First-principles data

Q: What does PET-MAD-S 1.6 (machine-learned potential) give for rock-salt tantalum carbide(110) [Fm-3m] (11.0 Å thin film)?
A: The specific surface energy is 3.56 J m⁻².
When TaC (phase not stated) is measured, the mean surface energy is 1.29 J/m² (1373 K).

Q: What does AM05 give for the (11-20) surface of Sn4GeSeTe4 [R3m] (6.5 Å film) (remark: doubtful: it includes the strain energy of another functional's geometry)?
A: The specific surface energy is 0.38 J m⁻².

Task: estimate the MACE-MPA-0 (machine-learned potential) result for Cd1 K1 Sb1(100) [P4/nmm] (14.4 Å thin film).
Answer: specific surface energy 0.37 J m⁻²

Task: estimate the PBEsol+D3 result for Al1 In3 P4(11-20) [P3m1] (4.1 Å thin film) (remark: doubtful: it includes the strain energy of another functional's geometry).
Answer: specific surface energy 0.75 J m⁻²

Q: What does PBE give for As4 In5 P1(11-20) [R3m] (8.7 Å thin film)?
A: The specific surface energy is 0.45 J m⁻².

Task: estimate the PET-OMat-S (machine-learned potential) result for Al1 In1 N2(100) [Pna21] (5.7 Å thin film).
Answer: specific surface energy 1.46 J m⁻²

Q: What does SevenNet-0 (machine-learned potential) give for gold(111) [Fm-3m] (21.2 Å thin film)?
A: The specific surface energy is 0.71 J m⁻².
In experiments on Au (Fm-3m), the mean surface energy is 1.41 J/m² (at melting point, in vacuum, zero creep).

Task: estimate the SCAN result for Ga1 In3 N4(010) [Cm] (5.2 Å thin film) (remark: doubtful: it includes the strain energy of another functional's geometry).
Answer: specific surface energy 1.59 J m⁻²